| formula | symmetry | functional | result |
|---|---|---|---|
| Cs2Te5 | C2/m | LDA | harmonic average of the effective mass of holes over crystal directions 0.426 m0 |
| Ta2W9Mo | P-3m1 | PBEsol | DOS near E$_{F}$ (about ±0.4 eV) 0.394 states/eV per atom |